Computed values

HfO2 (P42/nmc), (100) surface, 5.3 Å film by GGA-PBEsol => calculated energy gap 2.56 eV [experimental value: bulk HfO2 (amorphous): band gap = 5.7 eV (electron energy loss spectroscopy)]
PdNiSi2 (P21/m), (010) surface, 8.5 Å film by GGA-PBE => electronic DOS in a window of about ±0.2 eV centered on the Fermi energy 0.411 states/eV per atom